Simulation summary

We ran DFT (r2SCAN) on PdSnF6 [R-3] (+1.5% biaxial strain in the (0001) plane, other dimensions held) and found that its lowest optical phonon at the zone centre (negative if imaginary) is -33.99 cm⁻¹.
When LiO₈ [Cm, #8] (external pressure of 6 GPa) is calculated with hybrid DFT (HSE06), the lowest optical phonon at the zone centre (negative if imaginary) is 56.63 cm⁻¹.
We ran DFT-PBEsol on ordered Cu₂HgSi₀.₅Ge₀.₅S₄ [Pm, #6] and found that its lowest optical phonon at the zone centre (negative if imaginary) is 32.95 cm⁻¹.
When AcSr₂NaTe₂Se₂ [P2/m, #10] is calculated with DFT-PBEsol, the lowest optical phonon at the zone centre (negative if imaginary) is 43.55 cm⁻¹.
We ran SevenNet-0 (machine-learned potential) on ordered Ga₀.₄Al₀.₆P₀.₈As₀.₂ [Imm2, #44] and found that its lowest optical phonon at the zone centre (negative if imaginary) is 69.68 cm⁻¹.
When YHf2N3 [P-3m1] is calculated with MACE-MPA-0 (machine-learned potential), the lowest optical phonon at the zone centre (negative if imaginary) is 85.44 cm⁻¹.
We ran DFT (LDA) on wurtzite magnesium telluride (-3% uniaxial strain parallel to [112̄0]) and found that its lowest optical phonon at the zone centre (negative if imaginary) is 33.91 cm⁻¹, its mean electronic relative permittivity is 5.635 and its long-wavelength refractive index (mean over directions) is 2.374.
We ran DFT (r2SCAN) on Cd2Si2PSbAs2 [C2] (+2% uniaxial strain along [010], other dimensions held) and found that its lowest optical phonon at the zone centre (negative if imaginary) is 51.24 cm⁻¹.